Computed values

With r²SCAN, we obtain for Zr2WSi2 (P4/mbm) a shear modulus of 117 GPa, a Young's modulus of 289 GPa, a Poisson ratio of 0.23, a density of 8.24 g/cm³, a hydrostatic bulk modulus of 179 GPa and a universal anisotropy index of 0.25.
Calculations on Zr3Ti3Au2 (Pmm2) with r²SCAN yield a shear modulus of 63.7 GPa, a Young's modulus of 164 GPa, a Poisson ratio of 0.29, a density of 8.95 g/cm³, a hydrostatic bulk modulus of 129 GPa and a universal anisotropy index of 0.22.
Calculations on intermetallic BaZn2Ga2 (#129) with r²SCAN yield a shear modulus of 34.2 GPa, a Young's modulus of 84.3 GPa, a Poisson ratio of 0.23, a density of 6.17 g/cm³, a hydrostatic bulk modulus of 52.6 GPa and a universal anisotropy index of 0.50.
Calculations on ordered Sb2Se1.5S1.5 (#11) with r2SCAN+rVV10 yield a shear modulus of 14.3 GPa, a Young's modulus of 36.4 GPa, a Poisson ratio of 0.28, a density of 5.16 g/cm³, a hydrostatic bulk modulus of 24.1 GPa and a universal anisotropy index of 2.4.
Calculations on GaPSe4 (#14) with r2SCAN+rVV10 yield a shear modulus of 7.9 GPa, a Young's modulus of 20.6 GPa, a Poisson ratio of 0.30, a density of 4.36 g/cm³, a hydrostatic bulk modulus of 16.0 GPa and a universal anisotropy index of 11.
With r²SCAN, we obtain for Pd8SnP2 (palladium tin phosphide) (#12) a shear modulus of 38.3 GPa, a Young's modulus of 107 GPa, a Poisson ratio of 0.39, a density of 10.2 g/cm³, a hydrostatic bulk modulus of 166 GPa and a universal anisotropy index of 1.2.
With r²SCAN, we obtain for CuGe2As3 (#9) a shear modulus of 42.5 GPa, a Young's modulus of 107 GPa, a Poisson ratio of 0.25, a density of 5.46 g/cm³, a hydrostatic bulk modulus of 72.4 GPa and a universal anisotropy index of 0.48.
With r²SCAN, we obtain for NaDyS2 (sodium dysprosium sulfide) (#166) a shear modulus of 33.9 GPa, a Young's modulus of 83.0 GPa, a Poisson ratio of 0.22, a density of 4.59 g/cm³, a hydrostatic bulk modulus of 48.6 GPa and a universal anisotropy index of 0.41.